{"compound": "reactant complex of the gas-phase reaction Al(CH3CH(CH3)O)(CH3)2 + HOSiH2OSiH2OH → Al(OSiH2OSiH2OH)(CH3)2 + CH3CH(CH3)OH", "system": "singlet; path: proton relay through the neighboring OH; second reactant: a molecular model of a pair of neighbouring silanols; surface modeled: silica", "method": "PW6B95-D3(BJ)//ωB97X-D3(BJ)", "remark": "not checked against measurements", "ΔH(298 K) relative to separated reactants [kJ/mol]": -112.0}
{"compound": "pre-reaction complex of the gas-phase oxidative addition Ru(CO)3 + NH3 → RuH(NH2)(CO)3", "system": "singlet", "method": "ωB97M-V//ωB97X-D3(BJ)", "remark": "not checked against measurements", "ΔH(298 K) relative to separated reactants [kJ/mol]": -140.7}